Formula; Symmetry; Case; Method; Remark; Result
tetragonal strontium orthostannate; P42/ncm; -; r2SCAN; -; direction-averaged hole mass mh (harmonic mean) 1.897 m_e
hexagonal barium aluminate; P6322; uniaxial strain ε = -1.2% along [0001]; HSE06; doubtful; direction-averaged hole mass mh (harmonic mean) 2.754 m_e
monoclinic BaCaGeS4; P21/m; -; PBEsol; -; "direction-averaged hole mass mh (harmonic mean) 0.630 m_e; median optical transition energy 5.991 eV"
rhombohedral PbSrPBr; R3m; uniaxial strain ε = +1% along [1-100]; r²SCAN+rVV10; -; "direction-averaged hole mass mh (harmonic mean) 0.821 m_e; strain energy 0.447 meV atom⁻¹; stress along the uniaxial loading direction (positive for tension) 0.492 GPa"
alpha-mercurous molybdate; -; -; PBEsol; -; direction-averaged hole mass mh (harmonic mean) 0.541 m_e
Tl4C2Te5Se; C2; -; HLE16; -; direction-averaged hole mass mh (harmonic mean) 1.010 m_e
orthorhombic LiLa2O3H; Immm; -; PBEsol; -; direction-averaged hole mass mh (harmonic mean) 0.905 m_e
C18H10Cl2O2Se2; P-1; -; HSE06+D3; doubtful; direction-averaged hole mass mh (harmonic mean) 5.952 m_e